DFT results

crystal & symmetry & case & functional & remark & result \\
\hline
W$_{4}$C$_{3}$ & I4/mmm, No. 139 & neutral point defect V$_{W}$ (4-fold site), 35-atom host supercell & DFT-r2SCAN & - & density of states within about 0.4 eV of the Fermi level 0.385 states/eV per atom \\
Mg$_{4}$PtSn & R-3m, No. 166 & point defect In$_{Mg}$ (10-fold site), In doping level: 3.57% & DFT-r2SCAN & doubtful: the k-mesh, or the interpolation on it, may be too coarse & density of states within about 0.4 eV of the Fermi level 0.358 states/eV per atom \\
Mg$_{2}$B & P-3m1, No. 164 & point defect Ga$_{B}$, 1 in every 18 substituted & optB88-vdW & - & density of states within about 0.4 eV of the Fermi level 0.317 states/eV per atom \\
GeSiC & P1, No. 1 & point defect Pb$_{Ge}$ (site 3 of 4), 1 in every 8 substituted & HISS & - & density of states within about 0.4 eV of the Fermi level 0.057 states/eV per atom \\
Ti$_{7}$Co$_{3}$ & P6$_{3}$mc, No. 186 & neutral point defect V$_{Ti}$ (site 2 of 3), 40-atom host supercell & DFT-HSE06 & - & density of states within about 0.4 eV of the Fermi level 0.750 states/eV per atom \\
MgHfFe$_{4}$ & F-43m, No. 216 & point defect Mn$_{Fe}$, 1 in every 16 substituted & DFT-PBEsol & - & density of states within about 0.4 eV of the Fermi level 0.877 states/eV per atom; spin polarisation near the Fermi level 4.31 %; net spin moment of the cell 21.14 μB; largest spin moment on one atom 1.635 μB \\
Mg$_{2}$ZnCdS$_{3}$Se & P4/mmm, No. 123 & - & AM05 & - & density of states within about 0.4 eV of the Fermi level 0.094 states/eV per atom; shear modulus (Hill average) 46.12 GPa; Young's modulus (Hill average) 115.0 GPa; elastic constant C11 145.1 GPa; elastic constant C12 39.72 GPa; elastic constant C13 40.07 GPa \\
Ca$_{2}$PtPd & P4/mmm, No. 123 & - & OFR2 & - & density of states within about 0.4 eV of the Fermi level 0.300 states/eV per atom \\
Cu$_{6}$SnO$_{8}$ & Fm-3m, No. 225 & neutral point defect Cu$_{i}$, 30-atom host supercell & BEEF-vdW & - & density of states within about 0.4 eV of the Fermi level 0.490 states/eV per atom \\
Hf$_{3}$Fe$_{2}$Ni & P4/mmm, No. 123 & point defect Co$_{Ni}$, 1 in every 4 substituted & HISS & - & density of states within about 0.4 eV of the Fermi level 0.404 states/eV per atom \\
PdNiZn5 & P4/mmm & - & optPBE-vdW & - & density of states within about 0.4 eV of the Fermi level 0.357 states/eV per atom \\
Ta$_{3}$Mo$_{2}$ & R-3m, No. 166 & point defect Zr$_{Ta}$ (next to 7 Mo and 7 Ta), 1 in every 21 substituted & WC & - & density of states within about 0.4 eV of the Fermi level 0.786 states/eV per atom \\